Compound, Symmetry, Functional, Average distance d_avg from Ge to the 4 nearest atoms [angstrom]
Sn3Si2GeO12, P1, DFT-PBE, 1.771
monoclinic Ge1 O4 Si1, "C2, #5", DFT-PBEsol, 1.750